crystal, symmetry, case, functional, mean radial displacement of the defect's first coordination shell (positive outward) [Å], maximum displacement of a host atom from its unrelaxed position [Å]
Rh3Cu3S8, R-3m, "neutral S vacancy (next to 2 Cu and 2 Rh), 28-atom cell", r2SCAN meta-GGA, 0.198, 0.549
Zr₄AuIn₃, No. 123, "neutral antisite gold on the indium sublattice (AuIn) (site 1 of 2), simulation box of 32 atoms", r2SCAN meta-GGA, -0.030, 0.051
CsNaTlBi, R3m, "neutral Na vacancy, 32-atom cell", r2SCAN meta-GGA, -0.159, 0.266
MgCd₅S₆, No. 156, "neutral cadmium-site vacancy (VCd) (site 5 of 5), simulation box of 48 atoms", r2SCAN meta-GGA, -0.083, 0.186
Ta₃TiC₃Si, No. 8, "neutral tantalum-site vacancy (VTa) (site 3 of 3), simulation box of 24 atoms", DFT (PBEsol), 0.073, 0.253
Ag₃SiTe₄, No. 31, "neutral tellurium-site vacancy (VTe) (site 2 of 3), simulation box of 32 atoms", r2SCAN meta-GGA, 0.515, 0.738
Ta2FeB2, P4/mbm, "neutral Fe vacancy, 30-atom cell", DFT (PBEsol), 0.063, 0.064
Cu₃SbSe₄, No. 31, "neutral antimony-site vacancy (VSb), simulation box of 32 atoms", r2SCAN meta-GGA, -0.092, 0.133